First-principles data

With DFT-PBEsol, we obtain for a (001) slab of MoAlB MAB phase (6.2 Å slab) a density of states N(E) averaged over approximately EF ± 0.2 eV of 0.695 states/eV per atom. With HSE06+D3(BJ)-ATM, we obtain for a (100) film of K5Ba2Sb3 (about 9 Å thick (on the ordered crystal's own axes), with Rb for the outermost K) (remark: doubtful: this k-mesh is coarse for a metal) an electron work function of 2.43 eV. With DFT-PBEsol, we obtain for a (110) slab of B2 AuMg (13.8 Å slab) a mean nearest-neighbour distance of 2.790 angstrom, a geometric slab thickness excluding atomic radii of 11.63 angstrom and a smallest interatomic separation of 2.737 angstrom. Calculations on TiMo₃N₄ (#194) with DFT-PBEsol yield a lattice parameter along the a axis of 5.664 angstrom and a c lattice constant of 5.590 angstrom. Calculations on a neutral vacancy on the O sublattice (3-fold site) in Sr₃As₂O₈ (#166) (52-site supercell, all Δμ = 0 relative to the elemental phases) with DFT (r2SCAN) yield an energy of formation of 3.11 eV. Calculations on Ta₄CrW₃N₈ (#156) with DFT-PBEsol yield an E_f of -0.86 eV per atom. Calculations on the (0001) surface of β-Ge3N4 (P63/m) (4.7 Å film) with PBE+D3 (remark: doubtful: it includes the strain energy of another functional's geometry) yield a surface energy γ of 2.17 J/m^2. With DFT (r2SCAN), we obtain for Rb₂Pb₂Cl₃IBr₂ (#25) a hole conductivity effective mass (directional harmonic mean) of 0.226 m₀.